{"formula": "Cl abstraction from adsorbed Al(N(CH3)2)3Cl, yielding Al(N(CH3)2)3* + Cl*, on the Al/Cu-terminated (001) face of η2-CuAl (axes b < c < a)", "xc": "rev-vdW-DF2", "r(Al···Cl) of the scissile bond in the transition structure [Å]": 2.46, "transition-state imaginary-mode wavenumber with immobile slab atoms, sign dropped [cm^-1]": 50, "net atomic Bader charges summed over the adsorbate in the transition state [e]": -1.10, "ZPE difference between transition state and initial state [eV]": -0.07}